First-principles data

Task: estimate the r2SCAN with HSE06 band edges result for O replacing N in ordered MgGe₀.₅Si₀.₅N₂ (space group Pmn2₁) (2a site, fractional coordinates 0, 0.64, 0.65, growth limit where the defect forms most readily).
Answer: midgap formation energy 1.29 eV

Q: What does r2SCAN with HSE06 band edges give for a missing Li atom in Li₂MgSi (space group P4̄3m) (1a site, fractional coordinates 0, 0, 0, growth limit where the defect forms most readily) (remark: Its formation energy is below zero at every Fermi level, so either the crystal takes up this defect in bulk, or a competing phase that would limit it isn't listed)?
A: The midgap formation energy is -0.62 eV.

Q: What does r2SCAN+rVV10 with HSE06 band edges give for H at an interstitial site in HgMg₂Se₃ (space group Cc) (optimal growth conditions for forming the defect)?
A: The midgap formation energy is 1.23 eV.

Task: estimate the r2SCAN+rVV10 with HSE06 band edges result for O on P's site in Ca6Bi2AsP (space group P21/c) (in the growth that favours it most).
Answer: midgap formation energy 1.38 eV

Q: What does r2SCAN with HSE06 band edges give for a missing Sn atom in ordered MgSn₀.₅Ge₀.₅P₂ (space group I4̄) (optimal growth conditions for forming the defect) (remark: further charges may be stable)?
A: The midgap formation energy is 2.38 eV.

Task: estimate the r2SCAN+rVV10 with HSE06 band edges result for Al replacing Si in Ba₂Se₄Si (space group P2₁/m) (optimal growth conditions for forming the defect) (remark: further charges may be stable).
Answer: midgap formation energy -0.36 eV

Q: What does r2SCAN+rVV10 with HSE06 band edges give for a missing Te atom in ordered Cd₀.₂₅Zn₀.₇₅Te (space group P4̄3m) (optimal growth conditions for forming the defect)?
A: The midgap formation energy is 2.07 eV.

Q: What does r2SCAN with HSE06 band edges give for Cd vacancy in Cd4ZnS5 (space group R3m) (site 3a at 0 0 0.2, in the growth that favours it most) (remark: further charges may be stable)?
A: The midgap formation energy is 2.01 eV.

Q: What does r2SCAN with HSE06 band edges give for a missing Mg atom in FMgSbSr (space group P4/nmm) (optimal growth conditions for forming the defect) (remark: further charges may be stable)?
A: The midgap formation energy is 0.78 eV.

Task: estimate the r2SCAN with HSE06 band edges result for a missing Y atom in B₄MoY (space group Pbam) (optimal growth conditions for forming the defect) (remark: further charges may be stable).
Answer: midgap formation energy 4.39 eV

Task: estimate the r2SCAN+rVV10 with HSE06 band edges result for O replacing Sb in Al₂Sb₆Sr₅ (space group Pnma) (position 8d, fractional coordinates 0.17, 0.56, 0.17, growth limit with the lowest E_form for this defect) (remark: further charges may be stable).
Answer: midgap formation energy 2.39 eV

Task: estimate the r2SCAN+rVV10 with HSE06 band edges result for Li on Zn's site in MgZnSe2 (space group Pmc21) (in the growth that favours it most) (remark: further charges may be stable).
Answer: midgap formation energy 0.07 eV